DFT results

formula; symmetry; theory; result
hexagonal Ti2CdC; P63/mmc; r2SCAN; "CIELAB lightness 71; colour parameter a* 4; colour coordinate b* -3; CIE 1976 a,b chroma 5"
orthorhombic Y2Pt9Al; Cmmm; r2SCAN; "mean atoms-in-molecules (AIM) charge on Y 1.95 e; mean atoms-in-molecules (AIM) charge on Pt -0.67 e; mean atoms-in-molecules (AIM) charge on Al 2.12 e"
tetragonal Y3Ta2N6; I4/mmm; r2SCAN; "energy width ΔE of the hyperbolic window 0.97 eV; interband ε2 averaged over 800–2500 nm 2.4"
triclinic C20H20MnN2O8; P-1; HSE06; calculated band-gap energy 2.31 eV